Computed values

| Crystal | Symmetry | System | Method | Result |
|---|---|---|---|---|
| Ti2TaSn | P4/mmm | (110) surface, 4.8 Å film | PET-OMat-S (machine-learned potential) | surface energy 1.5 J/m2 |
| Nb8Pd | I4/mmm, tetragonal | - | r2SCAN meta-GGA | volume 18 Å³/atom |